According to LDA, S substituting for Te (site 1 of 2) in SnTe2 in P63mc (1 in 16) has a DOS near EF (about ±0.4 eV) of 0.530 states/eV per atom.
According to HSE06, a Ru_Al center in trigonal cobalt aluminum silicide (Co2AlSi2) in P-3m1 (1 in every 6 substituted) has a DOS near EF (about ±0.4 eV) of 0.231 states/eV per atom, a spin polarization P close to the Fermi level of -8.98 %, a total spin moment per cell of 3.628 Bohr magnetons and a highest spin moment of any atom of 1.548 Bohr magnetons.
According to r2SCAN, an In_i⁰ center in tetragonal intermetallic La14InSn in P4/mmm (simulation box of 32 atoms) has a DOS near EF (about ±0.4 eV) of 1.273 states/eV per atom.
At the AM05 level, an Ag_Pd center in tetragonal intermetallic Nb2Pd in P4/nmm (1 in every 8 substituted) shows a DOS near EF (about ±0.4 eV) of 0.847 states/eV per atom.
At the optB88-vdW level, orthorhombic niobium telluride (NbTe5) in Cmcm shows a DOS near EF (about ±0.4 eV) of 0.469 states/eV per atom.
At the HISS level, a neutral Y-on-Sn antisite in Y6CoSn2 in P31m (27-atom cell) shows a DOS near EF (about ±0.4 eV) of 0.754 states/eV per atom.
According to HSE06, orthorhombic intermetallic TiNi in Cmcm has a DOS near EF (about ±0.4 eV) of 0.443 states/eV per atom.
At the PBEsol level, tetragonal La2AsSe in I41/amd shows a DOS near EF (about ±0.4 eV) of 0.424 states/eV per atom.
According to SCAN, a neutral H interstitial in rock-salt ZrN in Fm-3m (32-atom cell) has a DOS near EF (about ±0.4 eV) of 0.299 states/eV per atom.
At the r2SCAN level, Si substituting for Ni in SrLaNiO4 in I4mm (1 in 5) shows a DOS near EF (about ±0.4 eV) of 0.092 states/eV per atom, a spin polarization P close to the Fermi level of 95.06 %, a total spin moment per cell of 5 Bohr magnetons and a highest spin moment of any atom of 1.168 Bohr magnetons.
At the PBEsol level, a Vac_Mn⁰ center (site 2 of 2) in tetragonal intermetallic Mn4CuAl5 in P4/mmm (simulation box of 40 atoms) shows a DOS near EF (about ±0.4 eV) of 0.545 states/eV per atom, a spin polarization P close to the Fermi level of -33.14 %, a total spin moment per cell of 32.56 Bohr magnetons and a highest spin moment of any atom of 2.320 Bohr magnetons.
At the r2SCAN+SOC level, Ca2Ir2Al3 in C2/m shows a DOS near EF (about ±0.4 eV) of 0.452 states/eV per atom.
According to PBEsol, Fe substituting for Ru (site 2 of 2) in 6H-BaRuO3 in P63/mmc (1 in 6) has a DOS near EF (about ±0.4 eV) of 0.517 states/eV per atom, a spin polarization P close to the Fermi level of 1.72 %, a total spin moment per cell of 5.966 Bohr magnetons and a highest spin moment of any atom of 3.413 Bohr magnetons.
According to HSE06, Sn substituting for Si in HfWSi in Pnma (1 in 8) has a DOS near EF (about ±0.4 eV) of 0.315 states/eV per atom.
At the HSE06 level, Fe substituting for Co in PdCoGe in P-62m (1 in 9) (remark: not the ground state; doubtful: the cell isn't fully relaxed) shows a DOS near EF (about ±0.4 eV) of 0.266 states/eV per atom, a spin polarization P close to the Fermi level of -7.43 %, a total spin moment per cell of 17.3 Bohr magnetons and a highest spin moment of any atom of 3.352 Bohr magnetons.
According to N12, monoclinic intermetallic La3ScNi8 in Cm has a DOS near EF (about ±0.4 eV) of 0.699 states/eV per atom.